{"compound": "ligand redistribution SiHCl₃(g) + SiH₄(g) → SiH₂Cl₂(g) + SiH₃Cl(g)", "method": "CCSD(T)//ωB97X-D3(BJ)", "remark": "not checked against measurements", "singlet TS enthalpy relative to isolated reactants (T = 298 K) [kJ/mol]": 198.7}
{"compound": "SiH(CH₃)(OH)₂ + H₂O → SiH(OH)₃ + CH₄ (gas-phase protonolysis)", "method": "ωB97M-V//ωB97X-D3(BJ)", "remark": "this method missed its lab check on activation energies", "singlet TS enthalpy relative to isolated reactants (T = 298 K) [kJ/mol]": 150.7}
{"compound": "gas-phase HF activation by RhCl(PF₃) through oxidative addition to yield RhHClF(PF₃)", "method": "PW6B95-D3(BJ)//ωB97X-D3(BJ)", "remark": "the same calculation in ωB97M-V missed its lab check on activation energies", "activation enthalpy at 298 K relative to the separated reactants on the triplet surface [kJ/mol]": 132.1}
{"compound": "gas-phase ligand exchange Sn(N(CH3)2)4 + Zn(C2H5)2 → Sn(N(CH3)2)3(C2H5) + Zn(N(CH3)2)(C2H5)", "method": "r2SCAN-D4//ωB97X-D3(BJ)", "remark": "not checked against measurements", "singlet TS enthalpy relative to isolated reactants (T = 298 K) [kJ/mol]": -21.7}
{"compound": "MoCl₂I₂ + HI → MoClI₃ + HCl (gas-phase protonolysis)", "method": "r2SCAN-D4//ωB97X-D3(BJ)", "remark": "the same calculation in ωB97M-V missed its lab check on activation energies; part of the path wasn't followed, so the barrier may be higher", "activation enthalpy at 298 K relative to the separated reactants on the triplet surface [kJ/mol]": 34.8}
{"compound": "ligand redistribution MoH₃Cl₂(g) + SiH₄(g) → MoH₄Cl(g) + SiH₃Cl(g)", "method": "r2SCAN-D4//ωB97X-D3(BJ)", "remark": "not checked against measurements; the saddle lies below the separated products; a lower saddle may exist", "ΔH‡(298 K) relative to separated reactants on the doublet surface [kJ/mol]": 62.4}
{"compound": "the gas-phase protolysis SiH2I2 + (CH3)2NNH2 → SiH2INHN(CH3)2 + HI", "method": "r2SCAN-D4//ωB97X-D3(BJ)", "remark": "the same calculation in ωB97M-V missed its lab check on activation energies; the saddle lies below the separated products", "singlet TS enthalpy relative to isolated reactants (T = 298 K) [kJ/mol]": -5.0}
{"compound": "gas-phase insertion Pt(CH3)3Cp + SiHCl → Pt(SiHClCH3)(CH3)2Cp", "method": "r2SCAN-D4//ωB97X-D3(BJ)", "remark": "the same calculation in ωB97M-V missed its lab check on activation energies", "singlet TS enthalpy relative to isolated reactants (T = 298 K) [kJ/mol]": -12.3}
{"compound": "gas-phase protolysis Ru(EtCp)(dmpd) + HCOOH → Ru(HCOO)(dmpd) + EtCpH", "system": "EtCpH: 1-ethylcyclopentadiene, dmpd: 2,4-dimethylpentadienyl", "method": "ωB97M-V//ωB97X-D3(BJ)", "remark": "this method missed its lab check on activation energies", "singlet TS enthalpy relative to isolated reactants (T = 298 K) [kJ/mol]": 159.1}
{"compound": "gas-phase oxygen transfer Mo(EtCp)2 + N2O → MoO(EtCp)2 + N2", "method": "PBE0-D3(BJ)//ωB97X-D3(BJ)", "remark": "the same calculation in ωB97M-V missed its lab check on activation energies; a far lower saddle may exist", "singlet TS enthalpy relative to isolated reactants (T = 298 K) [kJ/mol]": -60.3}